First-principles data

At the r2SCAN level, the gold antimonide Au2Sb (No. 63) shows an ε2 at 3 eV excluding the intraband (Drude) term of 12 and an ε2 at 5 eV excluding the intraband (Drude) term of 4.9. At the r2SCAN level, CaFeCuC (P4/nmm) shows an ε2 at 0.5 eV excluding the intraband (Drude) term of 45, an ε2 at 0.75 eV excluding the intraband (Drude) term of 75, an ε2 at 1 eV excluding the intraband (Drude) term of 33, an ε2 at 1.25 eV excluding the intraband (Drude) term of 21, an ε2 at 1.5 eV excluding the intraband (Drude) term of 13 and an ε2 at 2 eV excluding the intraband (Drude) term of 13. According to r2SCAN, intermetallic VNiGa2 (No. 123) has an ε2 at 0.5 eV excluding the intraband (Drude) term of 21, an ε2 at 0.75 eV excluding the intraband (Drude) term of 30, an ε2 at 1 eV excluding the intraband (Drude) term of 39, an ε2 at 1.25 eV excluding the intraband (Drude) term of 34, an ε2 at 1.5 eV excluding the intraband (Drude) term of 31 and an ε2 at 2 eV excluding the intraband (Drude) term of 31. At the r2SCAN level, Y2MgIn9 (P4/mmm) shows an ε2 at 0.5 eV excluding the intraband (Drude) term of 116, an ε2 at 0.75 eV excluding the intraband (Drude) term of 71, an ε2 at 1 eV excluding the intraband (Drude) term of 56, an ε2 at 1.25 eV excluding the intraband (Drude) term of 50, an ε2 at 1.5 eV excluding the intraband (Drude) term of 47 and an ε2 at 2 eV excluding the intraband (Drude) term of 23. At the r2SCAN level, the calcium nickel tantalum nitride CaNiTa2N4 (No. 63) shows an ε2 at 3 eV excluding the intraband (Drude) term of 12 and an ε2 at 5 eV excluding the intraband (Drude) term of 4.8. At the r2SCAN+rVV10 level, SrLa2GeN (P4/mmm) shows an ε2 at 3 eV excluding the intraband (Drude) term of 12 and an ε2 at 5 eV excluding the intraband (Drude) term of 6.5. At the r2SCAN level, intermetallic Zr5Fe3 (No. 123) shows an ε2 at 3 eV excluding the intraband (Drude) term of 19 and an ε2 at 5 eV excluding the intraband (Drude) term of 11. According to r2SCAN, HfNb2Ga (Cmcm) has an ε2 at 3 eV excluding the intraband (Drude) term of 14 and an ε2 at 5 eV excluding the intraband (Drude) term of 12. At the r2SCAN level, intermetallic HfAuAl2 (No. 123) shows an ε2 at 3 eV excluding the intraband (Drude) term of 16 and an ε2 at 5 eV excluding the intraband (Drude) term of 11. According to r2SCAN, the zirconium beryllium boride Zr3Be2B4 (No. 12) has an ε2 at 3 eV excluding the intraband (Drude) term of 12 and an ε2 at 5 eV excluding the intraband (Drude) term of 8.8. According to r2SCAN, Ca3AgAu2 (P4/mmm) has an ε2 at 3 eV excluding the intraband (Drude) term of 5.0 and an ε2 at 5 eV excluding the intraband (Drude) term of 4.9. According to r2SCAN, the scandium hafnium germanide ScHfGe (No. 129) has an ε2 at 3 eV excluding the intraband (Drude) term of 12 and an ε2 at 5 eV excluding the intraband (Drude) term of 9.1. At the r2SCAN level, CaSc3In4 (R-3m) shows an ε2 at 3 eV excluding the intraband (Drude) term of 13 and an ε2 at 5 eV excluding the intraband (Drude) term of 7.3. At the r2SCAN level, intermetallic TiV2W (No. 225) shows an ε2 at 0.5 eV excluding the intraband (Drude) term of 33, an ε2 at 0.75 eV excluding the intraband (Drude) term of 35, an ε2 at 1 eV excluding the intraband (Drude) term of 36, an ε2 at 1.25 eV excluding the intraband (Drude) term of 25, an ε2 at 1.5 eV excluding the intraband (Drude) term of 21 and an ε2 at 2 eV excluding the intraband (Drude) term of 19. At the r2SCAN level, intermetallic Sr2Rh2Al (No. 71) shows an ε2 at 0.5 eV excluding the intraband (Drude) term of 38, an ε2 at 0.75 eV excluding the intraband (Drude) term of 18, an ε2 at 1 eV excluding the intraband (Drude) term of 14, an ε2 at 1.25 eV excluding the intraband (Drude) term of 14, an ε2 at 1.5 eV excluding the intraband (Drude) term of 11 and an ε2 at 2 eV excluding the intraband (Drude) term of 11. According to r2SCAN, Ti8In4BN3 (No. 164) has an ε2 at 0.5 eV excluding the intraband (Drude) term of 44, an ε2 at 0.75 eV excluding the intraband (Drude) term of 34, an ε2 at 1 eV excluding the intraband (Drude) term of 29, an ε2 at 1.25 eV excluding the intraband (Drude) term of 28, an ε2 at 1.5 eV excluding the intraband (Drude) term of 26 and an ε2 at 2 eV excluding the intraband (Drude) term of 20. At the r2SCAN level, intermetallic BaPtGa4 (No. 63) shows an ε2 at 0.5 eV excluding the intraband (Drude) term of 89, an ε2 at 0.75 eV excluding the intraband (Drude) term of 65, an ε2 at 1 eV excluding the intraband (Drude) term of 45, an ε2 at 1.25 eV excluding the intraband (Drude) term of 41, an ε2 at 1.5 eV excluding the intraband (Drude) term of 33 and an ε2 at 2 eV excluding the intraband (Drude) term of 19. At the r2SCAN level, MgZr2Rh5B2 (P4/mbm) shows an ε2 at 0.5 eV excluding the intraband (Drude) term of 41, an ε2 at 0.75 eV excluding the intraband (Drude) term of 30, an ε2 at 1 eV excluding the intraband (Drude) term of 27, an ε2 at 1.25 eV excluding the intraband (Drude) term of 35, an ε2 at 1.5 eV excluding the intraband (Drude) term of 32 and an ε2 at 2 eV excluding the intraband (Drude) term of 20. At the r2SCAN+rVV10 level, BaPd2GeSe4 (I-42m) shows an ε2 at 0.5 eV excluding the intraband (Drude) term of 28, an ε2 at 0.75 eV excluding the intraband (Drude) term of 18, an ε2 at 1 eV excluding the intraband (Drude) term of 11, an ε2 at 1.25 eV excluding the intraband (Drude) term of 5.7, an ε2 at 1.5 eV excluding the intraband (Drude) term of 10 and an ε2 at 2 eV excluding the intraband (Drude) term of 7.2. At the r2SCAN level, intermetallic Mg2CuZn (No. 123) shows an ε2 at 0.5 eV excluding the intraband (Drude) term of 51, an ε2 at 0.75 eV excluding the intraband (Drude) term of 33, an ε2 at 1 eV excluding the intraband (Drude) term of 29, an ε2 at 1.25 eV excluding the intraband (Drude) term of 53, an ε2 at 1.5 eV excluding the intraband (Drude) term of 50 and an ε2 at 2 eV excluding the intraband (Drude) term of 13. At the r2SCAN level, intermetallic LaPd4Ag (No. 216) shows an ε2 at 0.5 eV excluding the intraband (Drude) term of 73, an ε2 at 0.75 eV excluding the intraband (Drude) term of 39, an ε2 at 1 eV excluding the intraband (Drude) term of 28, an ε2 at 1.25 eV excluding the intraband (Drude) term of 18, an ε2 at 1.5 eV excluding the intraband (Drude) term of 21 and an ε2 at 2 eV excluding the intraband (Drude) term of 17. According to r2SCAN, intermetallic CaYPdAg (No. 216) has an ε2 at 0.5 eV excluding the intraband (Drude) term of 26, an ε2 at 0.75 eV excluding the intraband (Drude) term of 7.0, an ε2 at 1 eV excluding the intraband (Drude) term of 3.8, an ε2 at 1.25 eV excluding the intraband (Drude) term of 6.0, an ε2 at 1.5 eV excluding the intraband (Drude) term of 11 and an ε2 at 2 eV excluding the intraband (Drude) term of 7.8. At the r2SCAN level, the titanium molybdenum boride TiMoB4 (No. 71) shows an ε2 at 3 eV excluding the intraband (Drude) term of 8.5 and an ε2 at 5 eV excluding the intraband (Drude) term of 9.3. According to r2SCAN, intermetallic Sr3Pd8Cu (No. 160) has an ε2 at 3 eV excluding the intraband (Drude) term of 9.8 and an ε2 at 5 eV excluding the intraband (Drude) term of 5.5. At the r2SCAN level, the strontium palladium germanide Sr2Pd3Ge2 (No. 12) shows an ε2 at 0.5 eV excluding the intraband (Drude) term of 29, an ε2 at 0.75 eV excluding the intraband (Drude) term of 34, an ε2 at 1 eV excluding the intraband (Drude) term of 27, an ε2 at 1.25 eV excluding the intraband (Drude) term of 27, an ε2 at 1.5 eV excluding the intraband (Drude) term of 22 and an ε2 at 2 eV excluding the intraband (Drude) term of 13. At the r2SCAN level, intermetallic NbFe4Al3 (No. 123) shows an ε2 at 3 eV excluding the intraband (Drude) term of 19 and an ε2 at 5 eV excluding the intraband (Drude) term of 10. According to r2SCAN, intermetallic Ti3IrGa2 (No. 15) has an ε2 at 3 eV excluding the intraband (Drude) term of 18 and an ε2 at 5 eV excluding the intraband (Drude) term of 11. At the r2SCAN level, Pd5Zn3 (Pbam) shows an ε2 at 3 eV excluding the intraband (Drude) term of 9.9 and an ε2 at 5 eV excluding the intraband (Drude) term of 4.8. At the r2SCAN level, intermetallic Hf4AuIn (No. 123) shows an ε2 at 3 eV excluding the intraband (Drude) term of 16 and an ε2 at 5 eV excluding the intraband (Drude) term of 8.2. At the r2SCAN level, intermetallic NbPd9Ga2 (No. 123) shows an ε2 at 3 eV excluding the intraband (Drude) term of 18 and an ε2 at 5 eV excluding the intraband (Drude) term of 6.4. According to r2SCAN, the nickel aluminum antimonide Ni12AlSb3 (No. 123) has an ε2 at 0.5 eV excluding the intraband (Drude) term of 31, an ε2 at 0.75 eV excluding the intraband (Drude) term of 51, an ε2 at 1 eV excluding the intraband (Drude) term of 51, an ε2 at 1.25 eV excluding the intraband (Drude) term of 50, an ε2 at 1.5 eV excluding the intraband (Drude) term of 47 and an ε2 at 2 eV excluding the intraband (Drude) term of 21. At the r2SCAN level, the manganese cobalt iridium silicide Mn4CoIrSi2 (No. 115) shows an ε2 at 0.5 eV excluding the intraband (Drude) term of 32, an ε2 at 0.75 eV excluding the intraband (Drude) term of 28, an ε2 at 1 eV excluding the intraband (Drude) term of 22, an ε2 at 1.25 eV excluding the intraband (Drude) term of 23, an ε2 at 1.5 eV excluding the intraband (Drude) term of 25 and an ε2 at 2 eV excluding the intraband (Drude) term of 19.